Q: What does PBE+D3 give for the (10-10) surface of wurtzite AlP (P63mc) (16.7 Å film)?
A: The electron affinity (EA) is 3.89 eV.

Q: What does PBEsol+D3(BJ) give for a sheet of CdCl2 (R-3m) (2 layers)?
A: The electron affinity (EA) is 4.11 eV.

Q: What does HSE give for a (0001) slab of alpha-quartz GeO$_2$ (t$_{film}$ = 9.4 Å)?
A: The electron affinity (EA) is 4.64 eV.

Task: estimate the GGA-PBEsol result for a (0 1 0) slab of sinoite (Si$_2$N$_2$O) (t$_{film}$ = 8.3 Å).
Answer: electron affinity (EA) 3.57 eV

Q: What does GGA-PBE give for a film with its surfaces parallel to the (11$\bar{2}$0) planes of LaCuO$_2$ (approximately 8 Å thick)?
A: The electron affinity (EA) is 1.59 eV.

Q: What does HSE06@PBE give for a (11$\bar{2}$0) slab of PbSnSSe (R3m) (t$_{film}$ = 10.7 Å)?
A: The electron affinity (EA) is 3.80 eV.

Task: estimate the HSE result for a (11$\bar{2}$0) slab of Ca$_4$Sb$_2$Se (P$\bar{6}$m2) (t$_{film}$ = 12.4 Å).
Answer: electron affinity (EA) 2.46 eV

Task: estimate the PBE+SOC result for a two-dimensional structure of WS$_2$.
Answer: electron affinity (EA) 3.79 eV

Task: estimate the GGA-PBEsol result for a (0 1 0) slab of SrCaSi (Pnma) (t$_{film}$ = 7.3 Å).
Answer: electron affinity (EA) 2.92 eV

Q: What does r2SCAN+rVV10 give for a two-dimensional structure of brucite-type H$_2$NiO$_2$ (layer number N = 1)?
A: The electron affinity (EA) is 1.04 eV.

Q: What does GGA-PBEsol give for a (0 1 0) slab of Ta$_2$O$_5$ (Cmmm) (t$_{film}$ = 19.5 Å)?
A: The electron affinity (EA) is 4.75 eV.
When Ta2O5 (phase not stated) is measured, the electron affinity is 3.2 eV.

Task: estimate the GGA-PBE result for a (1 0 0) slab of GaAl$_4$As$_5$ (Imm2) (t$_{film}$ = 6.1 Å).
Answer: electron affinity (EA) 4.95 eV